DFT-r2SCAN run on Al3Nb6O11 [P-3m1, trigonal] finished: total magnetic moment per atom = 0.00 μB per atom